[B3LYP-D4/C-PCM] the second intermediate in the aqueous cleavage of the Ge-Si bond of GeH(OH)2-SiH3 (a cluster model of SiGe) by F⁻, 3 further explicit waters, etchant at 1 mol/L, associative path; at this point: with the bond broken and a new group on the center: Ge-Si distance (bond to the leaving group) = 4.417 Å, Ge-F distance (new bond) = 1.789 Å, angle between the new bond and the bond to the leaving group = 75 degrees
[transition-state theory on HSE06-D3(BJ)//r2SCAN+rVV10] GaF3(01-12) at its fivefold site, ligand transfer F* + SiHCl(CH3)2 → Cl* + SiHF(CH3)2, which hands Cl to a top Ga atom (originally bonded to 5 F), 2.01 nm² cell (remark: r2SCAN+rVV10 missed its lab check on barriers): log10 of the rate of crossing the barrier in s⁻¹ (from the gas at 1 Torr, per free site, 250 °C) = 4.4, log10 of the rate of crossing the barrier in s⁻¹ (from the gas at 1 Torr, per free site, 350 °C) = 3.7, log10 of the rate constant of crossing the barrier in s⁻¹ (from the adsorbed state, 150 °C) = 6.1, log10 of the rate constant of crossing the barrier in s⁻¹ (from the adsorbed state, 250 °C) = 7.3, log10 of the rate constant of crossing the barrier in s⁻¹ (from the adsorbed state, 350 °C) = 8.0
[detailed balance with unit sticking on optB88-vdW//rev-vdW-DF2] Al(C2H5)I2 on Al-terminated θ-CuAl2(001) (remark: the same calculation in rev-vdW-DF2 missed its lab check on binding energies): log10 of the desorption rate constant in s⁻¹ (200 °C) = -3.9, log10 of the desorption rate constant in s⁻¹ (300 °C) = -0.2, log10 of the desorption rate constant in s⁻¹ (400 °C) = 2.4
[r2SCAN] amorphous InGaZnO4 quenched at 270 K/ps, In atom (bonded to 5 O; 3.92 Å from the defect) at an O vacancy (charge +2; the missing O was bonded to 2 In and 2 Zn; nearest metals In at 2.2 Å, In at 2.4 Å, Zn at 2.7 Å, Zn at 2.9 Å and Zn at 3.1 Å) (remark: not checked against measurements; a learned potential made the glass; without the cell's charged background, about 0.2 eV higher per unit of positive charge; with the core hole its sign may differ): initial-state In 1s binding-energy shift (relative to its element's mean in the defect-free film) = 0.03 eV, initial-state In 1s binding-energy shift (relative to the same atom without the defect) = -0.24 eV
[PBE0-D3(BJ)//ωB97X-D3(BJ)] gas-phase EI fragmentation pathway SbHBr2 + e⁻ → SbBr2 + H⁺ + 2e⁻ (remark: not checked against measurements): thermochemical threshold energy at 0 K = 16.10 eV
[PBEsol] Ti at the Σ3 (112)[1-10] symmetric tilt grain boundary (coherent twin) in bcc Mo, solute coverage 1.37 atoms/nm² (remark: the same calculation in r2SCAN missed its lab check; the solute's site lies off the boundary plane): segregation energy from its most stable site in bulk Mo (negative if bound) (most stable site) = 0.15 eV
[r2SCAN+rVV10] tetragonal (P42/nmc) ZrO2 with Al on 3.12% of the cation sites and Ta on 3.12% of the cation sites, stress-free, one quasi-random Zr30AlTaO64 cell: effective coordination number of O = 3.1, mean bond length of O = 2.126 Å
[rev-vdW-DF2//r2SCAN+rVV10] AlMeCl2 adsorbed on Si(100)-(2×1), with one H on each dimer atom, intact molecule, surface coverage 0.85 nm^-2 (remark: not checked against measurements; counts from the monomer, though the vapour can be largely dimers): adsorption energy (negative if bound) = -0.63 eV
[harmonic transition-state theory on optB88-vdW//rev-vdW-DF2] SiH2F* → SiHF* + H* step on ruthenium/silicon-terminated CsCl-type RuSi(110) (remark: the same calculation in rev-vdW-DF2 missed its lab check on barriers): log10 of the forward rate constant in s⁻¹ (200 °C) = 8.1, log10 of the forward rate constant in s⁻¹ (300 °C) = 9.1, log10 of the forward rate constant in s⁻¹ (400 °C) = 9.8, log10 of the backward rate constant in s⁻¹ (300 °C, per site at unit coverages) = 10.5
[LAK on r2SCAN geometries] a-InGaZnO (In:Ga:Zn = 5:1:3), O atom (bonded to 1 Ga and 3 Zn; 3.01 Å from the defect) at an O vacancy holding one H (charge +1; as H on metal; the missing O was bonded to 1 Ga and 2 Zn; nearest metals Ga at 1.9 Å, Zn at 2.0 Å, Zn at 2.3 Å, In at 3.0 Å and Ga at 3.4 Å) (remark: such values missed their lab check; a learned potential made the glass): quadrupole coupling C_Q of ¹⁷O = -1.37 MHz
[ωB97X-D3(BJ)] reaction of RuOF4 with N2H4 to form RuO(NH2NH)F3 and HF in the gas phase: activation entropy at 298 K and 1 bar (from separated reactants, singlet path) = -163.6 J/(mol K), zero-point contribution to the activation enthalpy (from separated reactants, singlet path) = -4.8 kJ/mol
[DD-RSH-CAM] alpha-SnO in P4/nmm, interstitial Ta (remark: a lower state may be missing; this method missed its lab check): lowest stable charge = 0.00 e
[r2SCAN+rVV10 on rescaled PBEsol geometries] aluminium (Al) in Fm-3m, (7 -1 1) face, vicinal to (100), no surface reconstruction (remark: not checked against measurements): surface energy = 1.3 J/m²
[ωB97M-V//ωB97X-D3(BJ)] dissociative electron attachment to gas-phase Zr(O)H yielding ZrO⁻ + H (remark: not checked against measurements): thermochemical threshold energy at 0 K = 1.64 eV
[HISS] alpha-aluminum(III) oxide, Ca-for-Al substitution, net magnetization 2 μB (q = +1), 1 μB (q = 0) (remark: such values missed their lab check): vertical emission energy if radiative (electron capture at charge +1) = 6.49 eV, vertical photoionization energy (hole release from charge +1) = 2.96 eV
[optB86b-vdW on r2SCAN geometries] elemental ruthenium (Ru) in P63/mmc, Mo impurity (remark: the same calculation in r2SCAN missed its lab check on differences between solutes): equilibrium activation energy of diffusion by vacancies, from its most stable site = 5.18 eV
[r2SCAN] CuHf4P in P4/mcc: lattice constant a = 6.439 Å, lattice constant c = 5.227 Å
[r2SCAN + a Boltzmann size-effect model] B20 cobalt monosilicide in P213, no grain boundaries, completely diffuse surface scattering, orientation average (remark: not checked against measurements; its bulk resistivity comes from a calculation that missed its lab check; leaves out conduction by topological surface states): thin-film resistivity at 295 K (5 nm thick) = 208 μΩ cm, thin-film resistivity at 295 K (10 nm thick) = 149 μΩ cm, thin-film resistivity at 295 K (20 nm thick) = 114 μΩ cm, thin-film resistivity at 295 K (50 nm thick) = 89.3 μΩ cm
[r2SCAN on r2SCAN+rVV10 geometries] amorphous SiO2 after drying, with 1.4 free OH/nm² and exposed, strained Si centers, C atom (bonded to 4 C) of intact adsorbed tBuCOOH, surface coverage 0.69 nm⁻² (remark: one small patch, and a learned potential made the glass; the surface is metastable, as it has a lower form; at best metastable, as a reacted form is lower): Bader charge of C (ground state) = 0.14 e, Bader charge of C (with the core hole, counting its charge) = -1.02 e, adsorbate's gain of Bader electrons with the core hole (which overstates the charge transfer) = 0.09
[r2SCAN on rescaled PBEsol geometries] cobalt metal (Co) in P63/mmc, unsupported (0001) film with a thickness of 0.79 nm, made, 4 monolayers, 300 K, transport along [1-100] (remark: not checked against measurements; a lower magnetic state may have been missed): ballistic conductance per width (Fermi level shifted by -0.2 eV) = 10.5 G₀/nm, ballistic conductance per width (Fermi level shifted by -0.1 eV) = 10.5 G₀/nm, ballistic conductance per width (Fermi level shifted by +0.1 eV) = 10.3 G₀/nm, ballistic conductance per width (Fermi level shifted by +0.2 eV) = 10.7 G₀/nm
[ωB97M-V/C-PCM//B3LYP-D4] aqueous oxidation of the Si-Si bond of SiH(OH)-SiH2 in the ring SiH(OH)(SiH2)3 (a cluster model of amorphous silicon) by peracetic acid, stepwise oxidative pathway, 1 M etchant, 3 added explicit waters (remark: this method missed its lab check): Gibbs energy of the reactant complex relative to the separated reactants (25 °C) = 21.8 kJ/mol, Gibbs energy of the intermediate relative to the separated reactants (adduct, 25 °C) = 68.7 kJ/mol, Gibbs energy of the second transition state relative to the separated reactants (Si-O forms, Si-Si breaks and O-O breaks, 25 °C) = 78.0 kJ/mol, Gibbs energy of the product complex relative to the separated reactants (25 °C) = -536.2 kJ/mol
[transition-state theory on r2SCAN+rVV10] hydroxylated m-ZrO2(-111) slab carrying 4.5 bridging OH per nm², reaction Ru(EtCp)2 → Ru(EtCp)* + EtCp* (Ru(EtCp)2 = bis(ethylcyclopentadienyl)ruthenium), 1.33 nm² supercell, gas pressure 10 Pa (remark: this method missed its lab check on sticking probabilities; the product can fall back, so it assumes a further step that takes 1 s; the saddle may be that of another motion; with estimated vibrations): log10 of the net rate per site in s⁻¹, ignoring competing reactions (150 °C) = -24.6, log10 of the net rate per site in s⁻¹, ignoring competing reactions (250 °C) = -22.8, log10 of the net rate per site in s⁻¹, ignoring competing reactions (350 °C) = -21.5, log10 of the net rate per site in s⁻¹, ignoring competing reactions (450 °C) = -20.6
[HSE06 on r2SCAN geometries] a-InGaZnO (In:Ga:Zn = 2:1:1), O atom (bonded to 1 In and 2 Ga at 1.84 to 2.31 Å), defect-free, melt-quenched sample 5 (remark: such values missed their lab check; a learned potential made the glass): quadrupole coupling C_Q of ¹⁷O = 4.52 MHz
[transition-state theory on r2SCAN+rVV10 with PBEsol's prefactor] single Rh adatom at an Co-substituted A-type step of Rh(111), with every second edge atom replaced by Co (remark: this method missed its lab check on barriers; the added element's arrangement is assumed): rate per path of descending the step by a hop (25 °C) = 0.94 s⁻¹, rate per path of descending the step by a hop (100 °C) = 280 s⁻¹, rate per path of descending the step by a hop (250 °C) = 180000 s⁻¹, rate per path of descending the step by a hop (400 °C) = 6.6e+06 s⁻¹
[r2SCAN with HSE06 band edges] beta-moly disilicide in P6222, interstitial Na atom (remark: an unsure finite-size correction; the carriers may be the host's own; a lower state may be missing; this method missed its lab check): transition level above valence band (+1/0) = 0.24 eV, transition level below conduction band (+1/0) = 0.30 eV
[PBEsol on r2SCAN+rVV10 geometries] rutile TiO2 with 2 Gd for Ti and 1 O vacancy in 8 formula units, lowest arrangement found, stress-free, space group C2, the ideal rutile cell's axes a ≤ b (remark: not checked against measurements): mean Born effective charge of O along a = -2.60 e, mean Born effective charge of O along b = -2.60 e, mean Born effective charge of O along c = -3.00 e
[rev-vdW-DF2] adlayer of NH on the Si termination of TaSi2(10-12), surface cell area 1.53 nm² (remark: the surface itself rearranges; lies above a mixture of thinner and denser layers in rev-vdW-DF2): work function (7.9 per nm²) = 3.45 eV, mean Bader charge per adsorbate (7.9 per nm²) = -1.40 e
[DD-r2SCAN] HfSiO4 in I41/amd, Mn on Hf's site, in its lowest form at each charge (remark: not checked against measurements): relaxation volume (charge 0) = -6.4 Å³
[rev-vdW-DF2] reaction AlH3(N(CH3)3)* → AlH2(N(CH3)3)* + H* on Al-terminated γ-TiAl(110) (remark: this method puts whole depositions too far uphill): reaction energy (each species adsorbed separately) = -0.25 eV
[r2SCAN] wurtzite AlN co-doped with Be (8.33% of cation sites) and Ti (8.33% of cation sites), zero pressure, one Al40Be4Ti4N48 SQS: static permittivity perpendicular to c (at fixed strain) = 8.90, static permittivity along c (at fixed strain) = 11.53
[r2SCAN+rVV10] AlN(10-10) surface carrying 13.0 adsorbed hydrogen atoms per nm², with no adsorbates beforehand, 0.93 nm² surface cell: mean Bader charge before the modification (surface Al bonded to 1 H of the added atoms) = 2.43 e, mean Bader charge after the modification (surface Al bonded to 1 H of the added atoms) = 2.45 e, mean length of the intact back bonds to N before the modification (surface Al bonded to 1 H of the added atoms) = 1.810 Å, mean length of the intact back bonds to N after the modification (surface Al bonded to 1 H of the added atoms) = 1.904 Å
[r2SCAN+rVV10] fluorinated β-Ga2O3(010), with 11.6 F per nm², ligand transfer F* + Hacac → acac* + HF, which hands acac to a top Ga atom (originally bonded to 3 F and 2 O), 1.37 nm² cell (remark: the surface is metastable, as it has a lower form): length of the new O-Ga bond in the product = 1.89 Å